Computed values

compound	symmetry	method	result
Ti2CrNi9	P4/mmm	r²SCAN	mean Bader basin volume V_Bader of Ti 8.8 Å^3; mean Bader basin volume V_Bader of Cr 9.8 Å^3; mean Bader basin volume V_Bader of Ni 12.0 Å^3
ScIr5Al4	P4/mmm	r²SCAN	volume-specific absorption cross-section σ_abs/V of a small sphere in H₂O (400–700 nm) 17 μm²/μm³; volume-specific absorption cross-section σ_abs/V of a small sphere in H₂O (700–1350 nm) 7.7 μm²/μm³
(H3O)Fe(AsF6)2F	Pnma	r2SCAN+U+rVV10	effective mass of electrons along the crystallographic c axis 0.82 m_0; electron effective mass along the a axis 0.83 m_0; electron effective mass along the b axis 0.87 m_0
Ag2Hg7P8I6	C2/m	HSE	calculated energy band gap 1.40 eV